calcite-type MgCO3 (+1% biaxial strain parallel to (0001)) was studied in optB88-vdW, where its softest optical mode frequency at q = 0 (negative if unstable) equals 216.3 cm^-1.
Within r2SCAN, ZrN (P63/mmc) (-1.5% biaxial strain parallel to (0001)) is found to have a softest optical mode frequency at q = 0 (negative if unstable) of 184.2 cm^-1.
Within AM05, AlCd2 (I4/mmm) is found to have a softest optical mode frequency at q = 0 (negative if unstable) of 102.9 cm^-1.
GeSn7 (P-43m) was studied in PET-OMAD-S (machine-learned potential), where its softest optical mode frequency at q = 0 (negative if unstable) equals 32.83 cm^-1.
Within GFN1-xTB (tight binding), TaW3S8 (P-6m2) is found to have a softest optical mode frequency at q = 0 (negative if unstable) of 11.02 cm^-1.
CoAl3 (P4/mmm) (+0.8% biaxial strain in the (001) plane) was studied in LDA, where its softest optical mode frequency at q = 0 (negative if unstable) equals 96.12 cm^-1.
Rb3ZnCl5 (I4/mcm) was studied in PET-OMat-S (machine-learned potential), where its softest optical mode frequency at q = 0 (negative if unstable) equals 27.08 cm^-1.
Within PBE+D3(BJ), MoSeTe (P63mc) (+1.6% biaxial strain parallel to (0001)) is found to have a softest optical mode frequency at q = 0 (negative if unstable) of 30.13 cm^-1.
Within PET-MAD-S 1.6+D3(BJ) (machine-learned potential), ordered Hf0.5Ti0.5Br4 (P2) is found to have a softest optical mode frequency at q = 0 (negative if unstable) of 34.46 cm^-1.
Within PBE, MgCuSSe (P3m1) is found to have a softest optical mode frequency at q = 0 (negative if unstable) of 64.93 cm^-1.
Within LDA, tetradymite-type Sb2SeTe2 (R-3m) (+2% (0001) biaxial strain, out-of-plane dimension fixed) is found to have a softest optical mode frequency at q = 0 (negative if unstable) of 47.64 cm^-1.
CeRu2Si2 (I4/mmm) (-1% biaxial strain parallel to (001)) was studied in PBEsol, where its softest optical mode frequency at q = 0 (negative if unstable) equals 118.6 cm^-1.
Ba2LaNbO6 (C2/m) (-3.6% (001) biaxial strain, out-of-plane dimension fixed) was studied in PBEsol, where its softest optical mode frequency at q = 0 (negative if unstable) equals 93.26 cm^-1.
ordered W0.5Mo0.5 (Cmmm) was studied in r2SCAN, where its softest optical mode frequency at q = 0 (negative if unstable) equals 142.4 cm^-1.
Within revPBE, δ-TiN (-3% biaxial strain parallel to (001)) is found to have a softest optical mode frequency at q = 0 (negative if unstable) of 449.1 cm^-1.
Within GFN1-xTB (tight binding), Ti5WC3 (Cm) is found to have a softest optical mode frequency at q = 0 (negative if unstable) of 129.2 cm^-1.